Simulation summary

We ran LAK + Landauer transport on F at the Σ7 STGB (boundary plane (21-30), tilt axis [0001]) in hcp Ru (substitutional at Ru site, 3.28 solute atoms/nm²) (remark: the same calculation in r2SCAN missed its lab check on pure metals' clean boundaries; the solute changed the boundary's structure) and found that its Δγ$_{GB}$ (specific resistance change from the clean GB) is 0.049 fΩ m², its resistance-area product is 0.628 fΩ m², its mean electron reflectance is 47.9 % and its Landauer–Büttiker conductance per unit area is 0.7629 ×10¹⁵ S/m².

When slip along [0001] on the (11-20) plane of ZrB$_2$ (zirconium diboride) (P6/mmm) (interplanar spacing 1.58 Å at the slip plane) is calculated with PBEsol on r2SCAN geometries (remark: not checked against measurements), the unstable stacking-fault energy, relaxed only along the normal is 3644 mJ/m².